According to r2SCAN+U, Sr2NiMoO6 (space group I4/m) (at 600 K) has a lattice thermal conductivity (a) of 1.5 W/(m K), a lattice thermal conductivity (b) of 1.5 W/(m K) and a lattice thermal conductivity (c) of 1.8 W/(m K).
At the HSE06 hybrid DFT level, the Ga 2p3/2 core level of InGa7As8 (space group F-43m) shows a binding energy from the valence band top of 1113.74 eV.
According to HSE06+SOC, p-type transport in Cs₂Li₂TiO₄ (space group P-1) (remark: The holes are so heavy that they may hop rather than move in bands, which the calculation assumes) has a Seebeck coefficient at 600 K (doping 1e+18 per cm³) of 774 μV/K, a Seebeck coefficient at 600 K (doping 1e+19 per cm³) of 576 μV/K, a Seebeck coefficient at 600 K (doping 1e+20 per cm³) of 378 μV/K and a Seebeck coefficient at 600 K (doping 1e+21 per cm³) of 180 μV/K.
At the r2SCAN+SOC level, electrons in the conduction band of cubic cesium tin bromide (space group Pm-3m) (remark: The undoped crystal's own electrons and holes change the coefficient by 10 μV/K or more up to 10¹⁸ per cm³ at 600 K and up to 10¹⁹ at 900 K, and the second set's often at heavier doping and lower temperature too. Those values, of which some even have their sign reversed, hang on the gap, and on giving electrons and holes the same relaxation time. r2SCAN usually makes a gap too narrow. HSE06 gives these bands a gap of 0.34 eV) shows a Seebeck coefficient at 900 K (doping 1e+18 per cm³) of 19 μV/K, a Seebeck coefficient at 900 K (doping 1e+19 per cm³) of -237 μV/K and a Seebeck coefficient at 900 K (doping 1e+20 per cm³) of -165 μV/K.